Simulation summary

* Sc₆InAs₂Te₃ (space group C2/m): r2SCAN quadrupole coupling size (As) 5.19 MHz, highest NQR line (As) 2.98 MHz
* La₃AgN₃ (space group P4/mmm): r2SCAN elastic constant (C11) 191 GPa, elastic constant (C12) 82.1 GPa, elastic constant (C13) 66.6 GPa, elastic constant (C33) 239 GPa, elastic constant (C44) 53.0 GPa, elastic constant (C66) 69.4 GPa
* Mg₂In₂Bi (space group P1̄): r²SCAN+rVV10 permittivity at 633 nm (ε1) -25, permittivity at 633 nm (ε2) 29
* Ti3Ta3Sn2 (space group R32): r2SCAN states at the Fermi level per eV per atom of its element (Ti 3d) 1.56, states at the Fermi level per eV per atom of its element (Ta 5d) 1.27, states at the Fermi level per eV per atom of its element (Sn 5s) 0.021, states at the Fermi level per eV per atom of its element (Sn 5p) 0.23
* GdCu(SeO₃)₂Cl (space group P1̄): r²SCAN shifted to the HSE06 gap onset of direct absorption at 1 per μm 3.66 eV, calculated onset above band gap 0.02 eV, onset of direct absorption at 10 per μm 4.90 eV, direct absorption at 589 nm 0.00 per μm, efficiency of an ideal solar cell 0.5 μm thick by direct absorption 0.6 %
* Sc₅MgNi₄ (space group P4/mmm): r2SCAN volume 17 Å³/atom
* La₂Cu₂Zn (space group Cmmm): r2SCAN formation energy -0.2 eV/atom
* Cr₂Pd₈Si (space group Immm): r2SCAN mean Bader charge (Cr) 0.98 e, mean Bader charge (Pd) -0.41 e, mean Bader charge (Si) 1.28 e